Within PBEsol, TaIrRhZn (I-4m2, No. 119) (-0.75% uniaxial strain parallel to [001]) is found to have a lowest zone-centre optic mode frequency (negative when imaginary) of 135.4 cm-1.
Within r²SCAN, paraelectric barium aluminate is found to have a lowest zone-centre optic mode frequency (negative when imaginary) of 61.12 cm-1, an orientationally averaged electronic relative permittivity εr,∞ of 2.856, a direction-averaged n(0) of 1.690 and a signed birefringence (nε − nω) of 0.010. As measured, BaAl2O4 (P63) has a refractive index of 1.683 (at 589 nm).
Within r²SCAN, Sr3SbBr3 (Pm-3m) is found to have a lowest zone-centre optic mode frequency (negative when imaginary) of 42.07 cm-1, a mean phonon thermal conductivity κph at a temperature of 300 K of 2.079 W/m-K and an isotropic average of the lattice thermal conductivity tensor at 300 K in the absence of isotopic disorder of 2.088 W/m-K.
Within PBEsol, Rb3CrO3F3 (R3, No. 146) (at the lattice parameters of Rb3MoO3F3) is found to have a lowest zone-centre optic mode frequency (negative when imaginary) of 61.44 cm-1.
InPO4 (indium phosphate) (I-4, No. 82) was studied in SevenNet-0 (machine-learned potential), where its lowest zone-centre optic mode frequency (negative when imaginary) equals 97.73 cm-1.
Within PET-OMat-S (machine-learned potential), NiCo2Ga3 (P4/mmm, No. 123) is found to have a lowest zone-centre optic mode frequency (negative when imaginary) of 104.3 cm-1.
Within r²SCAN, ordered MgSe0.5Te0.5 (R3m, No. 160) (under biaxial strain of -3.6% in the (0001) plane) is found to have a lowest zone-centre optic mode frequency (negative when imaginary) of 44.61 cm-1.
Within PET-OMAD-S (machine-learned potential), Nb2MoRu (Fm-3m, No. 225) is found to have a lowest zone-centre optic mode frequency (negative when imaginary) of 177.7 cm-1.
Within rigid-ion Morse (force field), pyrochlore-type scandium disilicate (under 4 GPa) is found to have a lowest zone-centre optic mode frequency (negative when imaginary) of -65.73 cm-1.
Within HSE12s+SOC, CaLiScIn (F-43m, No. 216) is found to have a lowest zone-centre optic mode frequency (negative when imaginary) of 130.7 cm-1.
Within HSE06+D3, Bi2Br4ICl (Cm, No. 8) is found to have a lowest zone-centre optic mode frequency (negative when imaginary) of 34.26 cm-1.
Within PBEsol, ScBiS2 (C2/c, No. 15) (-1.6% uniaxial strain parallel to [010]) is found to have a lowest zone-centre optic mode frequency (negative when imaginary) of 35.15 cm-1.
ZrTe2 (zirconium ditelluride) (R-3m, No. 166) (+2.4% [11-20] uniaxial strain, lateral dimensions fixed) was studied in rVV10, where its lowest zone-centre optic mode frequency (negative when imaginary) equals 89.58 cm-1.
Within rVV10, Hf2SnSe6 (R-3) is found to have a lowest zone-centre optic mode frequency (negative when imaginary) of 38.40 cm-1.
Within r²SCAN, VCoGe (P63/mmc, No. 194) (under biaxial strain of -0.8% in the (0001) plane) is found to have a lowest zone-centre optic mode frequency (negative when imaginary) of 20.29 cm-1.
TlInS (Cmcm, No. 63) was studied in PET-MAD-S 1.6 (machine-learned potential), where its lowest zone-centre optic mode frequency (negative when imaginary) equals 29.62 cm-1.
stannite CZTSe (-2.4% [110] uniaxial strain, lateral dimensions fixed) was studied in PBEsol, where its lowest zone-centre optic mode frequency (negative when imaginary) equals 52.79 cm-1.
Within BEEF-vdW, Sc2Te (I4/mmm, No. 139) is found to have a lowest zone-centre optic mode frequency (negative when imaginary) of 82.19 cm-1.
Within PBEsol, Na2LiN9 (C2/m) is found to have a lowest zone-centre optic mode frequency (negative when imaginary) of 78.20 cm-1, an orientationally averaged electronic relative permittivity εr,∞ of 2.537 and a direction-averaged n(0) of 1.593.
chalcopyrite zinc tin arsenide (under 2 GPa) was studied in PBEsol, where its lowest zone-centre optic mode frequency (negative when imaginary) equals 54.95 cm-1.
Ba2Cu (I4/mmm, No. 139) (at the lattice parameters of Ba2Ag) was studied in PBEsol, where its lowest zone-centre optic mode frequency (negative when imaginary) equals 46.91 cm-1.
CaAuSb (P63mc) (-2.4% uniaxial strain along [1-100]) was studied in r²SCAN, where its lowest zone-centre optic mode frequency (negative when imaginary) equals 46.63 cm-1.
D022 vanadium trialuminide (+1.6% [100] uniaxial strain, lateral dimensions fixed) was studied in PBEsol, where its lowest zone-centre optic mode frequency (negative when imaginary) equals 217.1 cm-1.
Co2Fe3 (C2/m, No. 12) (under biaxial strain of +2.4% in the (001) plane) was studied in PET-OMat-S (machine-learned potential), where its lowest zone-centre optic mode frequency (negative when imaginary) equals 144.1 cm-1.